First-principles data

Compound; Symmetry; Case; Theory; Result; lab value
MgRuGa; I4mm; -; r²SCAN; volume 15 Å³/atom; -
alpha-gallium oxide; R-3c; -; r²SCAN; "density 6.46 g/cm³; energy above competing phases 18 meV/atom; cohesive energy 4.91 eV/atom"; "density 6.4666 g/cm³ (α, corundum); Ga2O3 (β, monoclinic, C2/m): cohesive energy 4.9031 eV per atom (0 K)"
DyZnSn; P63/mmc; -; r²SCAN; "elongation of the equilibrium shape 1; flatness of the equilibrium shape 1.136; mean surface energy of the equilibrium shape 1.14 J/m²; formation energy of a 5 nm particle -0.479 eV per atom; sphericity of the equilibrium shape 0.94"; -
CaMgAu5; I-4m2; -; r²SCAN; formation energy -0.6 eV/atom; -
As2Te2Se; R-3m; -; G0W0 with spin-orbit coupling; calculated band gap 0.5 eV; As2Te2Se (amorphous): optical gap 0.83 eV (298 K, photon energy where absorption coefficient is about 8 cm-1, optical transmission)
Zr3C2; R-3m; (0001) facet; r²SCAN; work function 3.6 eV; -
Mg7Ag2; P-3m1; -; r²SCAN; volume 20 Å³/atom; -
Zr5N4; P-3m1; (10-14) facet; r²SCAN; surface energy 1.7 J/m2; -
C6H4B2N2SeCl6; C2/c; As-on-Se substitution; the study of a defect (r²SCAN+rVV10, against HSE06's band edges); defect's formation energy in mid-gap, under the growth that favours it 1.78 eV; -
BiSc3(BO3)4; R32; -; r²SCAN+rVV10; magnetic moment 0.0 μB/atom; -
Ta3NbV4O20; Pm; -; G0W0 from r²SCAN (with r²SCAN's spin-orbit coupling added); "calculated least direct gap by G0W0 with spin-orbit coupling 3.88 eV; calculated excess of the least direct gap over the band gap by G0W0 with spin-orbit coupling 0.04 eV"; -
Sr3Al2P4; C2/c; -; HSE06 with spin-orbit coupling; "excess of the least direct gap over the band gap by HSE06 with spin-orbit coupling 0.00 eV; narrowing of HSE06's band gap by spin-orbit coupling 0.00 eV"; -
HoNbB4; Pbam; -; r²SCAN; bulk modulus 213 GPa; -
Fe4Ni3; P-1; -; r²SCAN; formation energy -0.1 eV/atom; -
ZnSiAsP; I2_12_12_1; -; G0W0 with spin-orbit coupling; calculated band gap 1.9 eV; -
MgAl2Se2S2; R-3m; -; the study of doping limits (r²SCAN+rVV10, against HSE06's band edges); "n-type doping limit below the conduction-band bottom 0.46 eV; p-type doping limit above the valence-band top 1.24 eV; lower doping limit 0.46 eV"; -
Heusler Ni2ZrIn; -; (110) facet; RPBE; adsorption energy of N by RPBE -1.40 eV; -
ZrNi2Si2; I4/mmm; interstitial O; r²SCAN; "binding energy of one added O atom 1.05 eV; volume that one added O atom takes up 12.0 Å³; change of the cell's net moment with one O atom added 0.00 μB"; -
m-hafnium oxide; -; -; r²SCAN; "depth of the self-trapped hole's level 1.36 eV; hole self-trapping energy 0.41 eV; depth of the level of a hole self-trapped on O 1.36 eV"; -
VCl3·6H2O; R-3c; -; HSE; calculated band gap 3.7 eV; -
Na3SmBr6; R3; neutral Sm vacancy, samarium chemical potential at its upper limit; r²SCAN+rVV10; formation energy 10.7 eV; -
Sr3In11; Immm; -; r²SCAN+rVV10; formation energy -0.4 eV/atom; -
Ag3SnTe3; R-3; (01-12) facet; r²SCAN+rVV10; surface energy 0.4 J/m2; -
GdMoO4F; P21/c; -; HSE; "calculated least direct gap 5.44 eV; calculated band gap with spin-orbit coupling 5.31 eV"; -